First-principles data

1. TaNi2P2, thin (11-20)-oriented layer, ca. 15 Å thick, in the ordered crystal's own setting, outermost Ni sites occupied by Ru: HSE06 computed band gap 0.00 eV